DFT results

compound & functional & smallest cross-interface atomic separation [Å] & interface dipole potential step ΔV [eV] \\
\hline
film of CrSb(10-10) [P6_3/mmc] on Nd2S3(101) [Pnma] & r2SCAN+rVV10 & 2.56 & 0.994 \\
I4/mcm CuAl2(101) on Fm-3m RbCl(100) & r2SCAN+rVV10 & 2.45 & 1.40 \\
P-6m2 WC(11-20) on P-31m CdAs2O6(10-10) & r2SCAN+rVV10 & 1.79 & -1.67 \\
film of Co2Si(100) [Pnma] on CaGe2O5(10-1) [P-1] & r2SCAN+rVV10 & 1.86 & -2.18 \\
film of TbHg(110) [Pm-3m] on InGaAs2(100) [P-4m2] [zincblende (110)], fit 2 & r2SCAN+rVV10 & 2.81 & -0.534 \\
film of B13C2(01-12) [R-3m] on CaZrO3(001) [Pnma] & r2SCAN+rVV10 & 1.41 & 2.08 \\
Pm-3m NbIr3(110) on Pa-3 MgSe2(110), fit 2 & r2SCAN+rVV10 & 2.45 & 0.0110 \\
film of LiGa(111) [Fd-3m] on SiS2(100) [Ibam] & r2SCAN+rVV10 & 2.45 & -0.445 \\